Computed values

| Compound | Case | Method | Remark | Result |
|---|---|---|---|---|
| aluminum nitride | pair made of Si at the Al position and a N self-interstitial, charge -1, spin 1/2, about C1 symmetry, nucleus: N with 1 Si at 1.82 Å and 3 Al at 1.89 to 1.90 Å, 1.82 Å from the atom with the most spin, mean of 2 alike | r2SCAN on HSE06 geometries | this charge is never the stable one; in a test radical the isotropic part was over 25% off the all-electron value | ¹⁴N isotropic hyperfine coupling constant 48.0 MHz; dipolar hyperfine coupling T of ¹⁴N (A∥ = A_iso + 2T) 3.17 MHz |
| gallium(III) nitride | pair made of Li at the Ga position and Si at the Ga position, charge 0, spin 1/2, about Cs symmetry, nucleus: N with 3 Ga at 1.94 Å, with the most spin | PBEsol on HSE06 geometries | - | ¹⁴N isotropic hyperfine coupling constant 16.9 MHz; dipolar hyperfine coupling T of ¹⁴N (A∥ = A_iso + 2T) 24.7 MHz; ¹⁴N quadrupole coupling constant e²qQ/h 2.13 MHz; integrated spin magnetization in the atom's Voronoi volume 0.538 electrons |